Calculated properties

| Crystal | Symmetry | Method | Enthalpy of formation [eV per atom] |
|---|---|---|---|
| Ba₄N₂S | Fd3̄m | PBEsol | -0.93 |